First-principles data

niobium phosphide NbP (I4₁md), suspended (100)-oriented film, 0.67 nm in thickness,, 4 atomic layers thick, top surface covered by an ordered fluorine overlayer at 2.6 atoms nm⁻² by r2SCAN → height of F above the film's highest atom 1.08 Å, shortest distance from adsorbed F to Nb 2.27 Å
indium aluminum phosphide InAlP₂ (P4̄m2), substitutional Sr on the In site (Sr_{In}) by r2SCAN → Bader charge of the Sr atom (defect charge -1) 1.42 e
Cl/Cu(111) with 9.1 Cl per nm² added to the bare surface, one impact of a neutral 35 eV Ar atom, incident along the surface normal, impact point 0.1 Å from the centre of the widest gap among the topmost atoms, path 0.09 Å from Cu at 0.5 Å below the top and 1.39 Å from Cu at 2.5 Å below the top, substrate at 0 K, depths relative to the highest host atom, positive downward by r²SCAN molecular dynamics (remark: one trajectory, not a mean) → kinetic energy of the slab (at 38.1 fs) 19.39 eV, kinetic energy of the slab (at 54.5 fs) 23.21 eV, kinetic energy of the slab (at 69.4 fs) 15.32 eV, kinetic energy of the slab (at 84.1 fs) 16.53 eV, kinetic energy of the slab (at 98.6 fs) 13.64 eV, kinetic energy of the slab (at 113.1 fs) 10.91 eV
monoclinic ZrO₂ (P2₁/c), substitutional C on the O site complexed with substitutional Al on the Zr site (C_{O}–Al_{Zr}), charge 0, spin 1/2, on the O site with 3 Zr at a mean 2.09 Å, about C1 symmetry, nucleus: Zr with 7 O at 2.06 to 2.29 Å and 1 C at 2.78 Å, 2.78 Å from the atom with the most spin by HSE06 (remark: this charge is never the stable one; the isotropic part lacks core polarization) → axial ⁹¹Zr hyperfine coupling b (A∥ = a + 2b) -2.58 MHz
4H-SiC (P63mc), Ga on Si's site next to Ga on Si's site, in its lowest form at each charge by HSE06 (remark: the spin is unsure; not checked against measurements) → transition level above valence band (0/-1) 0.35 eV, pressure coefficient of the transition level's height above the valence band (0/-1) 2 meV/GPa, pressure coefficient of the transition level's depth below the conduction band (0/-1) 0 meV/GPa
aqueous cleavage of the Si-O bond of Si(OSiH3)2(O⁻)-OSiH3 (a cluster model of SiO2 in an alkali) by acid hydrolysis with H3O⁺, 3 additional explicit water molecules, 1 M etchant, associative mechanism by ωB97M-V/SMD//B3LYP-D4 (remark: this method missed its lab check; the change with temperature is unreliable) → Gibbs energy barrier at 80 °C (largest rise from the reactants or any minimum reached first) 68.8 kJ/mol, log10 of the Eyring rate per bond in s⁻¹ (80 °C, 1 mol/L of etchant) 2.7, Gibbs energy barrier at 160 °C (largest rise from the reactants or any minimum reached first) 72.6 kJ/mol, log10 of the Eyring rate per bond in s⁻¹ (160 °C, 1 mol/L of etchant) 4.2
Ru self-diffusion along the coincidence interface of Ru(0001) with bcc Ta(110), commensurate 6:5 supercell, rotated 19.5°, with Ta strained 0.2%/-1.8% by r2SCAN (remark: this method missed its lab check; an idealized interface; metastable, as the host can rebuild around the defect) → formation energy of the Ru vacancy 1.97 eV
the reaction SiI2* → SiI* + I* on Si-terminated TaSi2(10-12) precovered with 15.7 Si per nm², 1.53 nm² cell by RPBE//rev-vdW-DF2 (remark: the barrier may be too high, as the path starts above the reactants' lowest state; counts from the reactant's rearranged layer; the top may be too high, as its layer is in a higher form than the reactant's; the layer is metastable) → energy of the transition state relative to the gas-phase reactant -1.08 eV